Computed values

| compound | symmetry | case | measured | functional | remark | result |
|---|---|---|---|---|---|---|
| Ga2PAs | Cm | +3% biaxial strain in the (010) plane, other dimensions held | GaP0.5As0.5 (alloy, F-43m): smallest direct gap 2.04 eV (polycrystal, 1e+17 carriers per cm³, 300 K, electroreflectance) | LDA | - | theoretical lowest direct band-gap energy E_dir 0.424 eV |
| CdB2O4 | I4/m | -1.2% uniaxial strain along [001] | - | rev-vdW-DF2 | - | theoretical lowest direct band-gap energy E_dir 3.406 eV |
| C14H4Se12 | P-1 | on the lattice of C14H4S12 | - | HSE06+D3(BJ) | - | theoretical lowest direct band-gap energy E_dir 1.497 eV |
| Na3LuCl6 | R3 | - | - | SCAN | - | theoretical lowest direct band-gap energy E_dir 6.112 eV |
| hexaiodobenzene (C6I6) | - | - | - | OFR2 | - | theoretical lowest direct band-gap energy E_dir 1.287 eV |
| InAl3Te4 | P63mc | - | - | r2SCAN+D3(BJ) | - | theoretical lowest direct band-gap energy E_dir 1.762 eV |
| Tl2PbMo2O8 | R-3m | - | - | PBEsol | - | theoretical lowest direct band-gap energy E_dir 3.165 eV |
| PbAl2ZrO6 | Amm2 | - | - | r2SCAN | - | theoretical lowest direct band-gap energy E_dir 3.781 eV |
| LiTaO3 | R-3c | +4.5% shear strain between [0001] and [1-100] | unstrained LiTaO3 (R3c): smallest direct gap 4.9 eV (298 K) | GW (G₀W₀@PBE) | - | theoretical lowest direct band-gap energy E_dir 4.627 eV |
| Ge4Sb2S7 | R-3m | -1% uniaxial strain along [1-100] | - | HSE06 | - | theoretical lowest direct band-gap energy E_dir 0.553 eV |
| Au2HgGeS4 | Pmn21 | - | - | HSE06 | - | theoretical lowest direct band-gap energy E_dir 1.907 eV |
| ilmenite-type LiNbO3 | R-3 | - | LiNbO3 (R3c): smallest direct gap 4.0 eV (single crystal, 298 K, direct transition) | GLLB-SC | - | theoretical lowest direct band-gap energy E_dir 6.704 eV |
| ZnSiPSb | Cc | on the lattice of ZnSiPAs | - | PBEsol | - | theoretical lowest direct band-gap energy E_dir 0.424 eV |
| C26H26Br2N2Se3 | P-1 | - | - | HSE06+D3(BJ) | doubtful: the cell isn't fully relaxed | theoretical lowest direct band-gap energy E_dir 1.560 eV |
| PbHgSe2 | Pnma | - | - | PBE0 | - | theoretical lowest direct band-gap energy E_dir 1.952 eV |
| Mg2BiSbO6 | R-3 | - | - | B3PW91 | - | theoretical lowest direct band-gap energy E_dir 4.694 eV; optical transition energy (median) 8.694 eV |